crystal & theory & remark & result \\
\hline
P63/mmc WS2(0001) on P-3m1 La2O2S(0001) & r2SCAN+rVV10 with HSE06 band edges & - & valence band offset ΔEv (positive if lower in La2O2S) 0.518 eV; conduction band offset ΔEc (positive if lower in La2O2S) -2.06 eV \\
SrBiO3(010)/InP(110) heterojunction & r2SCAN+rVV10 with HSE06 band edges & - & valence band offset ΔEv (positive if lower in InP) -0.336 eV; conduction band offset ΔEc (positive if lower in InP) -0.628 eV \\
Pnma NdRhO3(100) on Pnma GdScO3(100) & r2SCAN+rVV10 with HSE06 band edges & 4f levels left out & valence band offset ΔEv (positive if lower in GdScO3) 1.28 eV; conduction band offset ΔEc (positive if lower in GdScO3) -2.74 eV \\
Cmc21 SrBi2Ta2O9(100) on C2/m As2Te3(001) & r2SCAN+rVV10 with HSE06 band edges & - & valence band offset ΔEv (positive if lower in As2Te3) -2.78 eV; conduction band offset ΔEc (positive if lower in As2Te3) 0.289 eV \\
Pbam Ca2SnO4(101) on I41/amd GdVO4(110) & r2SCAN+rVV10 with HSE06 band edges & 4f levels left out & valence band offset ΔEv (positive if lower in GdVO4) 0.462 eV; conduction band offset ΔEc (positive if lower in GdVO4) 0.477 eV \\
trigonal SiO2(10-10)/AlN(10-10) heterojunction, coincidence cell 2 & r2SCAN+rVV10 with HSE06 band edges & - & valence band offset ΔEv (positive if lower in AlN) -2.17 eV; conduction band offset ΔEc (positive if lower in AlN) 0.0531 eV \\
R-3c CaCO3(0001) on Fd-3m Si(111) & r2SCAN+rVV10 with HSE06 band edges & - & valence band offset ΔEv (positive if lower in Si) -2.55 eV; conduction band offset ΔEc (positive if lower in Si) 3.47 eV \\
Cu2O(110)/La2Hf2O7(110) heterojunction & r2SCAN+rVV10 with HSE06 band edges & - & valence band offset ΔEv (positive if lower in La2Hf2O7) 2.84 eV; conduction band offset ΔEc (positive if lower in La2Hf2O7) -1.11 eV \\
CaS(100)/LaOF(001) heterojunction & r2SCAN+rVV10 with HSE06 band edges & - & valence band offset ΔEv (positive if lower in LaOF) 0.986 eV; conduction band offset ΔEc (positive if lower in LaOF) -2.01 eV \\
Sr4P2O(001)/PtS(101) heterojunction & r2SCAN+rVV10 with HSE06 band edges & - & valence band offset ΔEv (positive if lower in PtS) -0.274 eV; conduction band offset ΔEc (positive if lower in PtS) 0.0651 eV \\
Cu2ZnSiTe4(001)/cubic CdSe(100) heterojunction & r2SCAN+rVV10 with HSE06 band edges & - & valence band offset ΔEv (positive if lower in CdSe) 0.530 eV; conduction band offset ΔEc (positive if lower in CdSe) 0.0178 eV \\
YPO4(100)/trigonal La2O3(0001) heterojunction, coincidence cell 2 & r2SCAN+rVV10 with HSE06 band edges & - & valence band offset ΔEv (positive if lower in La2O3) -1.44 eV; conduction band offset ΔEc (positive if lower in La2O3) 1.16 eV \\
TiO2(100) [P4_2/mnm]/rhombohedral LaAlO3(11-20) heterojunction & r2SCAN+rVV10 with HSE06 band edges & - & valence band offset ΔEv (positive if lower in LaAlO3) -0.0825 eV; conduction band offset ΔEc (positive if lower in LaAlO3) -1.95 eV \\
P63/mmc MoS2(0001) on Amm2 BaTiO3(100) & r2SCAN+rVV10 with HSE06 band edges & - & valence band offset ΔEv (positive if lower in BaTiO3) 1.45 eV; conduction band offset ΔEc (positive if lower in BaTiO3) -0.617 eV \\
CaNb2O6(100)/MoSe2(0001) heterojunction & r2SCAN+rVV10 with HSE06 band edges & - & valence band offset ΔEv (positive if lower in MoSe2) 0.328 eV; conduction band offset ΔEc (positive if lower in MoSe2) 4.21 eV \\
K2SiF6(110)/Si(110) heterojunction & r2SCAN+rVV10 with HSE06 band edges & - & valence band offset ΔEv (positive if lower in Si) -6.43 eV; conduction band offset ΔEc (positive if lower in Si) 2.65 eV \\